Computed values

Calculations on AuAs in #63 with DFT-LDA (remark: without LO-TO splitting) yield a top optical phonon of 189 cm-1. With r2SCAN meta-GGA, we obtain for Ti4CN2 in #119 a volume of 11.0 Å³/atom. With HSE06 hybrid DFT, we obtain for Cr2GaB in P63/mmc a lowest optical phonon at the zone centre (negative if imaginary) of 118.9 cm⁻¹. With HSE06 hybrid DFT, we obtain for MgCd2SeTe2 in #8 a calculated band gap of 1.92 eV.